Computed values

Formula; System; Method; Remark; kB T² d ln k_des/dT for molecular desorption at 250 °C [eV]; 150 °C rate constant for desorption as the intact molecule, as log10(k/s⁻¹); 250 °C rate constant for desorption as the intact molecule, as log10(k/s⁻¹); 350 °C rate constant for desorption as the intact molecule, as log10(k/s⁻¹); 450 °C rate constant for desorption as the intact molecule, as log10(k/s⁻¹)
amorphous HfO2 with a surface F density of 6.7 nm⁻²; (cyclopentadienyl)tris(dimethylamido)hafnium adsorbed, lateral cell area: 1.19 nm²; transition-state theory on ωB97M-V//r²SCAN+rVV10; "not checked against measurements; one patch of a glass that a learned potential made; the slab has a lower form"; 2.37; -5.2; 0.3; 3.9; 6.5